Computed values

Nb6BC3 [Amm2] | r2SCAN meta-GGA | V/N: 12.2 Å³ per atom
GaAlIn2P4 [Cm, no. 8] | rSCAN | V/N: 22.9 Å³ per atom